Computed values

According to r²SCAN+rVV10, a parallel-aligned InSe homobilayer halfway along the AbbA BccB to AbbA CaaC switching pathway (registry given bottom first, anions in caps, applied Ez = D/ε0 with z pointing up, frozen ions) (remark: not checked against measurements) has an energy relative to AbbA BccB stacking at -2 V/nm of 18.78 meV per unit cell, an energy relative to AbbA BccB stacking at -1 V/nm of 18.83 meV per unit cell, an energy relative to AbbA BccB stacking at -0.4 V/nm of 18.84 meV per unit cell, an energy relative to AbbA BccB stacking at 0 V/nm of 18.84 meV per unit cell, an energy relative to AbbA BccB stacking at 0.4 V/nm of 18.83 meV per unit cell and an energy relative to AbbA BccB stacking at 1 V/nm of 18.81 meV per unit cell.
At the r²SCAN+rVV10 level, a parallel-aligned GaS homobilayer halfway along the AbbA BccB to AbbA CaaC switching pathway (registry given bottom first, anions in caps, applied Ez = D/ε0 with z pointing up, frozen ions) (remark: not checked against measurements) shows an energy relative to AbbA BccB stacking at -2 V/nm of 13.33 meV per unit cell, an energy relative to AbbA BccB stacking at -1 V/nm of 13.29 meV per unit cell, an energy relative to AbbA BccB stacking at -0.4 V/nm of 13.25 meV per unit cell, an energy relative to AbbA BccB stacking at 0 V/nm of 13.23 meV per unit cell, an energy relative to AbbA BccB stacking at 0.4 V/nm of 13.20 meV per unit cell and an energy relative to AbbA BccB stacking at 1 V/nm of 13.16 meV per unit cell.